DFT results

* ZnInGaO4 [#160], Si-on-In substitution, ordered approximant, net defect charge +1 e, 1×10²⁶ defects/m³, e-ph scattering omitted: PBEsol (partly with r²SCAN force constants) + T-matrix and Boltzmann transport (remark: the same calculation in r2SCAN missed its lab check on dopants that give free carriers; the defect's scattering is probably a little low; the real, disordered material conducts heat much less well) average inverse phonon lifetime due to defects at 0.5 THz 0.018 ns⁻¹, average inverse phonon lifetime due to defects at 1 THz 0.28 ns⁻¹, average inverse phonon lifetime due to defects at 1.5 THz 1.6 ns⁻¹, average inverse phonon lifetime due to defects at 2 THz 3.5 ns⁻¹, average inverse phonon lifetime due to defects at 3 THz 27 ns⁻¹, average inverse phonon lifetime due to defects at 4 THz 81 ns⁻¹